Computed values

Task: estimate the r2SCAN+rVV10 result for a surface Al atom (bonded to 3 O, and to Cl of the adsorbate; 0.4 Å above the adsorbate-free surface's top heavy atom; one of 3 alike) beside intact adsorbed TiCl4 on bare, unpassivated (0001) surface of the α polymorph of Al2O3 (coverage 0.73 per nm²) (remark: partly dissociated, with a bond stretched by over 18%).
Answer: Al-O bond length (min) 1.70 Å, maximum Al–O bond length 1.82 Å and bond length between surface Al and adsorbate Cl 2.24 Å